Hg<sub>3</sub>SSe<sub>2</sub> (space group No. 156), pressure: 2 GPa by PBEsol (remark: without LO-TO splitting) -> highest zone-center phonon 278 cm-1
Sc<sub>2</sub>AgGa<sub>3</sub> (space group No. 156) by r²SCAN -> formation energy -0.6 eV/atom
RbCs<sub>2</sub>P (space group No. 225) by PBEsol -> hole mass (harmonic mean over directions) 0.800 m_e, shear modulus (Hill average) 4.17 GPa, Young's modulus (Hill average) 11.39 GPa, elastic constant C11 14.44 GPa, elastic constant C12 13.90 GPa
Ti2Nb2CN3 (space group P4mm) by r²SCAN+rVV10 -> volume 10 Å³/atom
ZnB2GeO6 (space group R-3) by r²SCAN -> lowest optical phonon at the zone centre (negative if imaginary) 174.2 cm⁻¹
Ba3MoO6 (space group R-3) by HSE06 -> volume 18 Å³/atom
Mg3Pb4S7 (space group R-3m) by r²SCAN+SOC (remark: doubtful: it includes the strain energy of another functional's geometry) -> formation energy -1.0 eV/atom
Ti<sub>2</sub>NbV<sub>2</sub>Fe (space group No. 12) by HSE12s -> lowest optical phonon at the zone centre (negative if imaginary) 134.8 cm⁻¹
1T-HfS<sub>2</sub>, uniaxially strained by +2% along [1-100] by r²SCAN+D3(BJ) -> energy relative to the unstrained cell 3.834 meV/atom, uniaxial stress, positive in tension 2.857 GPa
Mg<sub>2</sub>HgZn<sub>3</sub>Se<sub>6</sub> (space group No. 156) by PBEsol -> hole mass (harmonic mean over directions) 0.238 m_e, shear modulus (Hill average) 19.49 GPa, Young's modulus (Hill average) 52.33 GPa, elastic constant C11 81.75 GPa, elastic constant C12 43.31 GPa
WPtAu (space group No. 107) by PBEsol -> calculated band gap 0.0 eV
Nb<sub>4</sub>MoAl (space group No. 123) by LDA -> calculated band gap 0.0 eV
ordered CdS<sub>0.4</sub>Te<sub>0.6</sub> (space group No. 119) by WC (remark: without LO-TO splitting) -> highest zone-center phonon 282 cm-1
ordered Ga<sub>0.5</sub>Al<sub>0.5</sub>N (space group No. 123), uniaxially strained by -1.5% along [100] by N12 -> volume 9 Å³/atom
K2Li2ThS4 (space group C2/m) by HSE06 -> calculated band gap 3.5 eV
Zn6S2Te3Se (space group P1) by SevenNet-l3i5+D3(BJ) (machine-learned potential) -> volume 24 Å³/atom